Simulation summary

Within PBEsol, tetragonal CdCoSnSe₄ [I4̄] (remark: not the ground state) is found to have a magnetization M of 0.43 μ_B/atom.
Within r2SCANh, triclinic MnPtO₄ [P1̄] is found to have a magnetization M of 0.00 μ_B/atom.
Within r²SCAN, tetragonal FePdCu₂ [P4mm] (-1% [100] uniaxial strain) is found to have a magnetization M of 0.83 μ_B/atom.
Within MS1, Rh3CuNi4 [P4/mmm] is found to have a magnetization M of 0.70 μ_B/atom.
Within PBEsol+U+SOC, NiSiO3 [R-3] (-0.75% uniaxial strain along [0001]) is found to have a magnetization M of 0.40 μ_B/atom.
Within HSE06, rhombohedral MoCl₃ (molybdenum trichloride) [R3̄c] is found to have a magnetization M of 0.00 μ_B/atom.
MnRhPtSn [F-43m] was studied in AM05+SOC, where its magnetization M equals 1.08 μ_B/atom.
Within BEEF-vdW, PdRh3Co6 [Amm2] is found to have a magnetization M of 1.16 μ_B/atom.